Calculated properties

LDA run on SrHgSi [P63/mmc], +0.8% uniaxial strain along [0001] finished: lowest Γ-point phonon frequency excluding acoustic modes (imaginary reported as negative) = 39.85 cm^-1
HSE06 run on intermetallic Ta2PdAuAl2 [C2/m] finished: lowest Γ-point phonon frequency excluding acoustic modes (imaginary reported as negative) = 60.20 cm^-1
HSE06 run on TiV2SiC4 [P3m1] finished: lowest Γ-point phonon frequency excluding acoustic modes (imaginary reported as negative) = 111.3 cm^-1
rVV10 run on PNO2Cl6 [C2/m] finished: lowest Γ-point phonon frequency excluding acoustic modes (imaginary reported as negative) = -263.8 cm^-1
LDA run on D022 NbAl3 [I4/mmm], -2.4% biaxial strain in the (110) plane finished: lowest Γ-point phonon frequency excluding acoustic modes (imaginary reported as negative) = 187.4 cm^-1
PET-MAD-S 1.6 (machine-learned potential) run on intermetallic Zr3Mo [Immm] finished: lowest Γ-point phonon frequency excluding acoustic modes (imaginary reported as negative) = 77.99 cm^-1
PBEsol run on ordered GaAs0.5P0.25Sb0.25 [I-4] finished: lowest Γ-point phonon frequency excluding acoustic modes (imaginary reported as negative) = 70.01 cm^-1
r2SCAN run on roquesite (copper indium disulfide), at a pressure of 4.5 GPa finished: lowest Γ-point phonon frequency excluding acoustic modes (imaginary reported as negative) = 68.55 cm^-1, orientation-averaged phonon thermal conductivity at 300 K = 10.28 W/m-K, lattice thermal conductivity κ_⊥ (normal to c) at 300 K = 10.03 W/m-K, κ_L along the c axis at 300 K = 10.77 W/m-K, directionally averaged lattice thermal conductivity at 300 K without isotope scattering = 10.34 W/m-K; vs measured: CuInS2 (chalcopyrite, I-42d) at ambient pressure: thermal conductivity = 0.037 W/(cm K), or 3.7 W/(m K)
PBEsol run on Sr2ScBiO6 (strontium scandium bismuth oxide) [I4/m] finished: lowest Γ-point phonon frequency excluding acoustic modes (imaginary reported as negative) = -91.62 cm^-1, one-third of the trace of the high-frequency dielectric tensor = 4.882, zero-frequency electronic refractive index (directional average) = 2.210, birefringence Δn (n_e − n_o) = 0.032
PET-OMat-S (machine-learned potential) run on intermetallic Pt2AuCu [P4/mmm], fixed Ni2AuCu cell finished: lowest Γ-point phonon frequency excluding acoustic modes (imaginary reported as negative) = 140.8 cm^-1
r2SCAN run on intermetallic IrRhPt10 [I4/mmm] finished: lowest Γ-point phonon frequency excluding acoustic modes (imaginary reported as negative) = 48.09 cm^-1
HSE06 run on RbBrF2 [R-3m], -1.5% isotropic strain within the (0001) plane finished: lowest Γ-point phonon frequency excluding acoustic modes (imaginary reported as negative) = 71.60 cm^-1
SevenNet-l3i5 (machine-learned potential) run on Rb2AuI (rubidium gold iodide) [R-3m] finished: lowest Γ-point phonon frequency excluding acoustic modes (imaginary reported as negative) = 34.43 cm^-1
PBEsol run on CaHfO3 [R-3c] finished: lowest Γ-point phonon frequency excluding acoustic modes (imaginary reported as negative) = -123.4 cm^-1
MACE-MPA-0 (machine-learned potential) run on Ba2AuN (barium gold nitride) [R-3m] finished: lowest Γ-point phonon frequency excluding acoustic modes (imaginary reported as negative) = 53.54 cm^-1
PET-MAD-S 1.6 (machine-learned potential) run on intermetallic Sc3Rh2Pt [P4/mmm] finished: lowest Γ-point phonon frequency excluding acoustic modes (imaginary reported as negative) = 76.80 cm^-1
r2SCAN run on 4H-SiC [P63mc], +1.5% shear strain between [0001] and [1-100] finished: lowest Γ-point phonon frequency excluding acoustic modes (imaginary reported as negative) = 199.7 cm^-1
PET-MAD-S 1.6 (machine-learned potential) run on KIn2F7 [Cmmm] finished: lowest Γ-point phonon frequency excluding acoustic modes (imaginary reported as negative) = 59.62 cm^-1
SevenNet-0 (machine-learned potential) run on Ga2Al2P3N [P3m1] finished: lowest Γ-point phonon frequency excluding acoustic modes (imaginary reported as negative) = 63.41 cm^-1
PBEsol run on ordered Mg0.5Zn0.5O [P4/mmm], +1.5% [110] uniaxial strain finished: lowest Γ-point phonon frequency excluding acoustic modes (imaginary reported as negative) = 169.2 cm^-1, orientation-averaged phonon thermal conductivity at 300 K = 14.92 W/m-K, lattice thermal conductivity κ_⊥ (normal to c) at 300 K = 15.51 W/m-K, κ_L along the c axis at 300 K = 13.74 W/m-K, directionally averaged lattice thermal conductivity at 300 K without isotope scattering = 15.27 W/m-K
HSE06 run on intermetallic Ta2NbWMo2 [Cmmm] finished: lowest Γ-point phonon frequency excluding acoustic modes (imaginary reported as negative) = 118.4 cm^-1
PET-OMat-S (machine-learned potential) run on Sn6SiC [P3m1] finished: lowest Γ-point phonon frequency excluding acoustic modes (imaginary reported as negative) = 22.09 cm^-1
PET-OMat-S+D3(BJ) (machine-learned potential) run on LiYPtSn [F-43m] finished: lowest Γ-point phonon frequency excluding acoustic modes (imaginary reported as negative) = 125.3 cm^-1
HSE06 run on MoPt2-type VPt2, -2.25% isotropic strain within the (010) plane finished: lowest Γ-point phonon frequency excluding acoustic modes (imaginary reported as negative) = 111.0 cm^-1
HSE12 run on B19 TiPd [Pmma], -1.2% biaxial strain in the (100) plane finished: lowest Γ-point phonon frequency excluding acoustic modes (imaginary reported as negative) = 81.91 cm^-1
EAM (force field) run on intermetallic ZrFe4Au [F-43m] finished: lowest Γ-point phonon frequency excluding acoustic modes (imaginary reported as negative) = 130.9 cm^-1
PBEsol run on SrCuZn2Ga [Imm2] finished: lowest Γ-point phonon frequency excluding acoustic modes (imaginary reported as negative) = 78.43 cm^-1
PBEsol run on Na2ScInI6 (sodium scandium indium iodide) [R3] finished: lowest Γ-point phonon frequency excluding acoustic modes (imaginary reported as negative) = 31.87 cm^-1, one-third of the trace of the high-frequency dielectric tensor = 5.185, zero-frequency electronic refractive index (directional average) = 2.277
MACE-MPA-0 (machine-learned potential) run on Na2H2ClF3 [Pm], +3% biaxial strain in the (001) plane finished: lowest Γ-point phonon frequency excluding acoustic modes (imaginary reported as negative) = 53.89 cm^-1
PET-OMat-S (machine-learned potential) run on LiBaInBi2 [I-4m2] finished: lowest Γ-point phonon frequency excluding acoustic modes (imaginary reported as negative) = 40.49 cm^-1
PBEsol run on LiAgGa2S4 (lithium silver gallium sulfide) [I-42m], -1.2% isotropic strain within the (001) plane finished: lowest Γ-point phonon frequency excluding acoustic modes (imaginary reported as negative) = 60.20 cm^-1
PBEsol run on ordered In0.8Ga0.2Sb [Imm2], +1.2% isotropic strain within the (001) plane finished: lowest Γ-point phonon frequency excluding acoustic modes (imaginary reported as negative) = 35.88 cm^-1